amorphous-phase Na2Si2O5, reaction Si-O + HF → Si-F + H-O of one molecule with one Si-O bond, attack on Si bonded to 4 O, cleaving one typical 1.67 Å bond to O that bridges 2 Si at 128° / transition-state theory on r2SCAN+rVV10 (remark: not checked against measurements; a learned potential made the glass; other bonds change too; the search is unsure in glasses with a metal; the highest of 2 saddles; includes the molecule's move from another atom, where it may react more easily; rough, as the saddle's unstable mode wasn't resolved; no tunnelling or back reaction) / log10 of the rate constant in s⁻¹ from the pre-reaction complex at 400 °C 0.2 / log10 of the rate constant in s⁻¹ from the pre-reaction complex at 900 °C 5.6
oxygen vacancy near the a-ZrO2/a-Al2O3 interface, layer: amorphous ZrO2, distance from interface 1: 3.2 Å, bonded atoms: 3 Zr / HSE06 (remark: one site in one model) / net spin moment of the cell at charge +2 0.00 μ_B / closest Zr–Zr distance across the vacancy at charge +2 3.46 Å
the aqueous conversion of [Hf(C2H4NO2)(OH)2(H2O)3]⁺ (pentagonal bipyramidal, singlet, ligand bound by 1 amine N and 1 carboxyl O) to [Hf(C2H5NO2)(OH)3(H2O)2]⁺ (octahedral, singlet, ligand bound by 1 carboxyl O, protonated at amine N), balanced by liquid water; ligand, in any protonation state: glycinate / PBE0-D3(BJ)/SMD//B3LYP-D4 with no outer waters (remark: not checked against measurements) / Gibbs energy change under standard-state conditions at 25 °C -3.3 kJ mol⁻¹
a-GaZnO (Ga:Zn = 1:5), O atom (bonded to 4 Zn at 1.93 to 2.03 Å), non-defective cell, melt-quench realization 3 / HSE06 on r2SCAN geometries (remark: such values missed their lab check; a learned potential made the glass) / ¹⁷O C_Q -2.02 MHz